HfZrSi2O8 (space group I-4m2) by PBE0@PBE -> calculated band gap 7.7 eV
ScAl3N4 (space group P3m1), at 8 GPa by PET-OMAD-S (machine-learned potential) -> volume 11 Å³/atom
Rb2SiF6 (space group Fm-3m) by WC -> calculated band gap 7.3 eV
K3ClBr2 (space group P3m1), P3m1 order with 31% unlike pairs by DFT-PBEsol -> density 2.570 g/cm³, mean distance to the nearest neighbour 3.216 Å, lattice constant a 4.428 Å, lattice constant c 23.78 Å
Ag5FCl4 (space group I4/mmm) by DFT-PBEsol -> volume 20 Å³/atom
Pd2CoNiO4 (space group P2/m), -4.5% strain along [001], no Poisson relaxation by DFT (LDA) -> net magnetic moment 0.1 μB/atom
In4HfZrSi2O14 (space group Cm) by DFT-PBEsol -> mean electron effective mass 0.42 m_e
Mg10GeBi (space group C2), under biaxial strain of +2.4% in the (001) plane by DFT-PBE (remark: doubtful) -> energy relative to the unstrained cell 4.092 meV/atom